HISS + one-dimensional multiphonon theory with HSE06 coupling gives molybdenum substituting for germanium in tetragonal GeO2 (spin-polarized, total moment 1 μB at charge state +1 and 2 μB at charge state 0) (remark: other routes probably dominate; depends on where the coupling is taken; such values missed their lab check badly, and real capture can be far faster) a direct multiphonon-emission cross section for valence-band hole capture at 300 K, q = 0 of 4.7e-24 cm².
harmonic transition-state theory on r²SCAN+rVV10//rev-vdW-DF2 predicts that MoCl4* + H* → MoCl3* + HCl* on Mo/Si-terminated tetragonal MoSi2(110) (remark: the same calculation in rev-vdW-DF2 missed its lab check on barriers; the path's real top is probably higher; only an estimate, as no saddle converged) has a 200 °C forward rate constant per site at unit coverages, log10(k/s⁻¹) of -4.8, a 300 °C forward rate constant per site at unit coverages, log10(k/s⁻¹) of -1.4, a 400 °C forward rate constant per site at unit coverages, log10(k/s⁻¹) of 1.0 and a base-10 logarithm of the per-site reverse rate constant in s⁻¹ at 300 °C and unit coverages of 10.8.
r²SCAN predicts that V_O in a-In-Si-O (In:Si = 14:1) (remark: a learned potential made the glass; not checked against measurements) has a σ over sites of the lowest single-hop barrier for vacancy migration, charge +2 of 0.38 eV.
RPBE predicts that a single cobalt adatom on the (111) surface of copper with quarter-monolayer carbon coverage (remark: not checked against measurements; the adatom is metastable, as it's lower once it enters or rearranges the surface; functionals disagree on its spin; the added element's arrangement is assumed) has a minimum activation energy for surface diffusion by hopping of 2.034 eV.
HISS predicts that indium substituting for hafnium neighboring niobium substituting for hafnium in monoclinic HfO2 in P21/c (μ_tot(q = -1) = 1 μB, μ_tot(q = -2) = 2 μB, q = -1 in a metastable atomic configuration) (remark: the pair isn't bound at some charges; such barriers missed their lab check, and real ones can be far lower) has a classical barrier for electron capture at charge state -1 (configuration-coordinate diagram) of 0.02 eV and an Eb (Marcus), electron capture, q = -1 of 0.02 eV.
HSE gives F on O's site next to N on O's site in Si2N2O in Cmc21 (charge +1, spin 1/2, about Cs symmetry, nucleus: F with 2 Si at 1.78 to 1.79 Å, part of the defect, 3.04 Å from the atom with the most spin) (remark: in a test radical the isotropic part was over 25% off the all-electron value) a ¹⁹F isotropic hyperfine interaction A_iso of -7.97 MHz and a ¹⁹F dipolar hyperfine coupling T (A∥ = A_iso + 2T) of 1.58 MHz.
PBEsol on r²SCAN geometries predicts that a single interstitial Nb atom in a-Ru72B28 (geometry-optimized from the largest cavities, site average) (remark: the same calculation in r2SCAN missed its lab check; a learned potential made the glass; other atoms move most in some hops; single hops understate the barrier to diffusion) has a lowest barrier for a single hop of 2.58 eV.
r²SCAN ΔSCF on HSE06 geometries gives an added P atom (bonded to 3 Si at 2.22 to 2.28 Å; 3.9 Å into the Si from the interface) at P on Si's site with added H (charge 0; 3.2 Å into the Si from the interface) in a stack of SiO2 film on the Si(001) substrate (remark: atoms' shifts narrowly missed their lab check; one small model of the interface) a P 2p3/2 BE (vs. Si VBM, calibrated to one measured peak) of 128.40 eV.
GGA-PBEsol gives cerium-doped ZrO2 in the polar Pca2_1 phase, Ce on 12.5% of cation sites ((111) film, -2% biaxial strain, Zr28Ce4O64 SQS cell, homogeneous polarization switching with polar and spacer layers interchanged) (remark: not checked against measurements) a transition-state energy for polarization switching, relative to the initial polar state of 11.5 meV per formula unit, a reaction energy of polarization switching, E_final − E_initial, without dopant rearrangement of 4.5 meV per formula unit and a spontaneous polarisation along c, taken as half the switched charge of 46.3 μC/cm².
DD-r²SCAN predicts that zirconium substituting for silicon neighboring interstitial copper in alpha-quartz SiO2 (most stable geometry for each charge state) (remark: the supercell may bias an open shell's anisotropy; not checked against measurements) has a minimum eigenvalue of the elastic dipole tensor P(q = +2), electron chemical potential at the VBM (positive for a defect that expands the host) of -6.3 eV, a second-largest principal value of the elastic dipole tensor Pij at q = +2 with the Fermi level at the valence band edge (positive sign for expansion) of 1.9 eV and an elastic dipole tensor, max. principal value (q = +2, EF at VBM, > 0 for expansion) of 13.6 eV.
r²SCAN gives a P vacancy near the interface of HfO2 on In-terminated InP(001) (8.0 Å into the InP from interface 1, the upper cation-terminated (001) face of InP against HfO2, at a site bonded to 4 In) (remark: one site in one model; the same calculation in HSE06 missed its lab check) an effective Hubbard correlation energy U of the defect at charge -1 of 0.83 eV.
r²SCAN predicts that AlP in F-43m (in shear on (111) along [11-2], other stresses relaxed) has an ε⊥ (normal to the slip plane) at shear strain γ = 42% of -2.6 %, an ε⊥ (normal to the slip plane) at shear strain γ = 45.5% of -3.1 % and an ε⊥ (normal to the slip plane) at shear strain γ = 49% of -3.8 %.
HSE predicts that silicon substituting for aluminum neighboring silicon substituting for aluminum in theta-Al2O3 (most stable geometry for each charge state) (remark: the pair may not be bound; not checked against measurements) has a change in defect formation energy at -1.5% volumetric strain under hydrostatic deformation, charge state +2, Fermi level at the VBM of -58 meV, a change in defect formation energy at +1.5% volumetric strain under hydrostatic deformation, charge state +2, Fermi level at the VBM of 52 meV, a strain-induced shift in formation energy under -2% in-plane biaxial strain on (001), q = +2, EF = E_VBM of -55 meV, a strain-induced shift in formation energy under +2% in-plane biaxial strain on (001), q = +2, EF = E_VBM of 42 meV, a ΔEf (q = +2, EF = E_VBM) at -1% strain under uniaxial stress along [100] of 11 meV and a ΔEf (q = +2, EF = E_VBM) at +1% strain under uniaxial stress along [100] of -16 meV.
HSE06 on r²SCAN geometries gives an In atom (bonded to 5 O at 2.10 to 2.24 Å) in amorphous indium-gallium oxide (2:1 In:Ga) (quenched structure 8, no defects) (remark: such values missed their lab check, which had only other elements; a learned potential made the glass) a ¹¹⁵In quadrupole coupling C_Q (eQV_zz/h) of 286 MHz.
r²SCAN gives hafnium substituting for aluminum neighboring interstitial hydrogen in rhombohedral LaAlO3 in R-3c (charge +1, C1 symmetry, atom: the defect's H, with 1 O, 1 Hf and 2 La as neighbours) (remark: may depend on the cell's size and k-points) a maximum eigenvalue of the atom's 3×3 on-site Hessian block (all other atoms frozen) of 4.58 eV/Å², an intermediate principal value of the onsite force-constant tensor Φii (all other atoms clamped) of 3.96 eV/Å², a smallest eigenvalue of the on-site force-constant matrix with all other atoms held fixed of 2.28 eV/Å² and a harmonic ZPE(H) − ZPE(D) of 52 meV.
r²SCAN predicts that HfB2 in P6/mmm (AlB2-type structure, in tension along [10-10], other stresses relaxed) has a lowest vibrational frequency of a small supercell strained 10% in tension (rigid translations removed, imaginary shown as negative) of 3.90 THz.
HSE predicts that fluorine substituting for oxygen neighboring fluorine substituting for oxygen in rutile TiO2 (charge 0, spin 1, about C2 symmetry, nucleus: Ti with 6 O at 2.00 to 2.03 Å, with the most spin, mean of 2 alike) has an atomic spin population (Voronoi partitioning) of 0.715 electrons, a s-orbital spin population in the atom's PAW sphere of 0.007 electrons, an atomic p spin population ρp (PAW sphere) of 0.006 electrons and a d-orbital spin population in the atom's PAW sphere of 0.696 electrons.
CCSD(T) with measured sublimation enthalpies and rev-vdW-DF2's formation energy of the solid predicts that the reaction 13 Al(C2H5)3(g) + 5 Ni(CH2CHCH2)2(g) → Ni5Al3(s) + 10 Al(CH2CHCH2)(C2H5)2(g) + 19/2 C2H4(g) + 19/2 C2H6(g) has a ΔH_298K for the reaction of -6.36 eV.
RPBE//rev-vdW-DF2 predicts that bond scission in HCOOH* to give HCO* and OH* on Mo(110) with a pre-existing (CH3)3CN adlayer of density 1.7 nm⁻² (surface cell area 1.75 nm²) (remark: not checked against measurements) has a reaction energy with each species adsorbed separately of -1.46 eV.
harmonic transition-state theory on r²SCAN+rVV10//rev-vdW-DF2 predicts that decomposition of adsorbed SiICH2CHCH2 to adsorbed CH2CHCH2 and adsorbed SiI on Co/Si-terminated CoSi2(110) (remark: the same calculation in rev-vdW-DF2 missed its lab check on barriers; the surface itself rearranges) has a log10 of the forward rate constant in s⁻¹ at 200 °C of 3.7, a log10 of the forward rate constant in s⁻¹ at 300 °C of 5.4 and a log10 of the forward rate constant in s⁻¹ at 400 °C of 6.5.
PBEsol (partly with r²SCAN force constants) + T-matrix predicts that N on Ge's site in zinc-blende GeSi in F-43m (ordered model, neutral, 1 unpaired electron, N relaxed off the site) (remark: not checked against measurements; leaves out scattering by the defect's spin or reorientation; from a small supercell, whose images affect the defect strongly; the real, disordered material conducts heat much less well) has a lowest phonon resonance frequency (sharp or broad resonance) in the scattering phase shifts of 4.4 THz.
rev-vdW-DF2//r²SCAN+rVV10 gives Sn(NMe2)4 adsorbed on bare wurtzite ZnO(10-10) (intact molecule, surface coverage 0.75 nm^-2) (remark: not checked against measurements) an adsorption energy (negative if bound) of -3.04 eV.
HSE06 ΔSCF on r²SCAN+rVV10 geometries predicts that an O atom (bonded to C, and to Mg of the surface; one of 2 alike) of intact adsorbed Mo(CO)6 on pristine MgO (100) facet (θ = 0.71 nm⁻²) (remark: not checked against measurements; a bond of the surface opens) has a shift in O 1s binding energy from O bonded to C in gaseous hexacarbonylmolybdenum of -2.36 eV.
r²SCAN gives a substitutional tin atom neighboring interstitial lithium in diamond-cubic Ge (at the measured lattice, charge +1, C2v symmetry, local vibrational mode: the highest of 3) a Δω_harm (⁷Li → ⁶Li at the defect) of 25.8 1/cm.
r²SCAN predicts that an isolated 1.17 nm thick (101) slab of Ta2Si in I4/mcm (18-atomic-layer slab, both surfaces Ta-terminated, unrelaxed spacing of 0.34 Å to the subsurface Si layer, T = 300 K, transport along [1-1-1]) (remark: not checked against measurements) has a ballistic conductance per unit width of 4.63 G₀/nm, a ballistic conductance per unit area of 0.306 ×10¹⁵ S/m², a per-area ballistic conductance ratio (G/A)/(G/A)_bulk of 0.669 and a fraction of bulk conductivity at the same constant scattering time of 0.307.
r²SCAN on r²SCAN+rVV10 geometries predicts that reacted O3 (split into O2 (on Pd) and O (on Pd)) on bare Pd(111) (coverage 0.95 per nm²) (remark: other products may be lower) has a work function (WF) of the surface with the adsorbed species of 5.61 eV.
HSE06//r²SCAN+rVV10 predicts that the reaction 1/2 O2(g) → O(surface) on initially bare GaAs(110), after adsorbing 0.7 O per nm² (1.35 nm² cell) (remark: r2SCAN+rVV10 missed its lab check on metals; a rebuilt layer, which a real surface needn't reach) has a mean reaction energy between zero coverage and this coverage of -1.50 eV.
optB88-vdW//rev-vdW-DF2 predicts that the reaction Al(CH3)2Cl* → Al(CH3)2* + Cl* on Al-terminated Al3Ta(110) precovered with 8.6 C per nm² (1.4 nm² cell) (remark: the same calculation in rev-vdW-DF2 missed its lab check on clean surfaces' barriers; the surface itself rearranges; an adsorbed state may be short-lived; it may split as it lands; the layer has a lower arrangement that the search missed; may include a further rebuilding of the surface; further bonds break past the saddle) has an activation barrier relative to the adsorbed reactant of 0.50 eV.
r²SCAN on HSE06 geometries gives hafnium substituting for yttrium in cubic Y2O3 in Ia-3 (charge 0, spin 1/2, on the Y site with 6 O at a mean 2.28 Å, about C1 symmetry, nucleus: Y with 6 O at 2.27 to 2.36 Å, 3.82 Å from the atom with the most spin) an atomic spin population (Voronoi partitioning) of 0.121 electrons.
ωB97M-V/SMD//B3LYP-D4 with 12 explicit outer waters predicts that Cu(NH3)3(H2O)3³⁺ (aq) (octahedral, S = 0) has a total IAO charge on the outer water molecules of 0.69 e.
r²SCAN with HSE06 band edges predicts that interstitial Ta in Al7BN8 in Cm (an ordered alloy, in the growth that favours it most, with chemical potentials relative to the elements of -0.86 eV for Ta) (remark: a lower state may be missing; an unsure finite-size correction; the host itself is unstable; the chemical potentials are unsure; not checked against measurements) has an E_form at the VBM (q = +5) of -4.80 eV.
RPBE gives an isolated Ag adatom on Mg(0001) (remark: the same calculation in r2SCAN+rVV10 missed its lab check on metal adatoms) an Eb of the adatom relative to the free atom (negative = bound) of -1.820 eV.